{"formula": "InGaS₃ (101̄0)", "sg": "R32, #155", "case": "thickness t = 5.6 Å", "xc": "PBE", "E_vac − E_CBM [eV]": 4.42}
{"formula": "BaWO₄ (barium tungstate)", "sg": "I4₁/amd, #141", "case": "(110) surface plane, thickness t = 8.5 Å", "xc": "r2SCAN", "E_vac − E_CBM [eV]": 2.63}
{"formula": "Zn₃SSe₂ (100)", "sg": "Cmc2₁, #36", "case": "thickness t = 11.7 Å", "xc": "LDA", "E_vac − E_CBM [eV]": 4.10}
{"formula": "BiSbSeTe2", "case": "sheet", "xc": "PBE", "E_vac − E_CBM [eV]": 4.52}
{"formula": "ordered Hf₀.₅Zr₀.₅O₂ (010)", "sg": "P2₁/m, #11", "case": "thickness t = 7.1 Å", "xc": "PBEsol", "E_vac − E_CBM [eV]": 2.34}
{"formula": "rutile (titanium dioxide)", "case": "(100) surface plane, thickness t = 9.3 Å", "xc": "PBE", "E_vac − E_CBM [eV]": 5.23, "lab value": "TiO2 (rutile, P42/mnm): electron affinity = 3.9 eV (approximate)"}
{"formula": "HfSnS₄ (110)", "sg": "I4₁/a, #88", "case": "thickness t = 4.4 Å", "xc": "PBE", "E_vac − E_CBM [eV]": 4.68}
{"formula": "MoSSe", "sg": "P-3m1", "case": "sheet, 2 layers", "xc": "LDA", "E_vac − E_CBM [eV]": 4.85}
{"formula": "zhangpeishanite (BaFCl)", "case": "(100) surface plane, thickness t = 11.1 Å", "xc": "rev-vdW-DF2", "E_vac − E_CBM [eV]": 1.57}
{"formula": "wurtzite cadmium selenide (101̄0)", "sg": "P6₃mc, #186", "case": "thickness t = 7.5 Å", "xc": "PBEsol", "E_vac − E_CBM [eV]": 4.37, "lab value": "CdSe (P63mc): electron affinity = 4.95 eV (approximate value)"}
{"formula": "α-lithium gallate (112̄0)", "case": "thickness t = 4.4 Å", "xc": "PBE", "E_vac − E_CBM [eV]": 3.44}
{"formula": "Sn4SSe2Te", "sg": "Pm", "case": "sheet, 2 layers", "xc": "LDA", "E_vac − E_CBM [eV]": 3.98}
{"formula": "ordered Sb₂S₀.₅SeTe₁.₅", "sg": "Cm, #8", "case": "2D sheet, 1-layer-thick film", "xc": "r2SCAN+D3(BJ)", "remark": "doubtful", "E_vac − E_CBM [eV]": 4.44}
{"formula": "WMoO6", "sg": "Pm", "case": "sheet, 1 layer", "xc": "r2SCAN", "remark": "doubtful", "E_vac − E_CBM [eV]": 7.02}
{"formula": "Na₃PS₄ (sodium thiophosphate)", "sg": "I4̄3m, #217", "case": "(001) surface plane, thickness t = 13.8 Å", "xc": "PBE+D3(BJ)", "E_vac − E_CBM [eV]": 3.32}
{"formula": "Al₃AsSb₂ (010)", "sg": "Imm2, #44", "case": "thickness t = 6.4 Å", "xc": "PBEsol", "E_vac − E_CBM [eV]": 5.07}
{"formula": "Sn₃PbO₄", "case": "2D sheet", "xc": "r2SCAN+rVV10", "remark": "doubtful", "E_vac − E_CBM [eV]": 2.66}
{"formula": "K3Na2Cl5", "sg": "Immm", "case": "(010) surface, 12.1 Å film", "xc": "PBEsol", "E_vac − E_CBM [eV]": 1.34}
{"formula": "Li3Sb", "sg": "Fm-3m", "case": "(110) surface, 6.9 Å film", "xc": "PBEsol", "E_vac − E_CBM [eV]": 3.52, "lab value": "Li3Sb (hexagonal, P63/mmc): electron affinity = 2.9 eV (n-type)"}
{"formula": "LiCuBr₂", "sg": "P4̄m2, #115", "case": "2D sheet, 2-layer", "xc": "PBE+D3(BJ)+SOC", "E_vac − E_CBM [eV]": 3.30}
{"formula": "Ga₂O₃ (gallium oxide)", "case": "thin (100)-oriented layer, ~12 Å thick, outermost Ga replaced by Al", "xc": "PBEsol", "E_vac − E_CBM [eV]": 4.23}
{"formula": "TiSn2S6", "sg": "C2/m", "case": "sheet, 1 layer", "xc": "PBE+D3(BJ)", "E_vac − E_CBM [eV]": 5.79}
{"formula": "Ge2Si3", "sg": "C2/m", "case": "(001) surface, 10.7 Å film, hydrogen-capped", "xc": "HSE06@PBE", "E_vac − E_CBM [eV]": 3.30}
{"formula": "AlF₃ (aluminum fluoride)", "case": "2D sheet", "xc": "PW91", "E_vac − E_CBM [eV]": 2.32}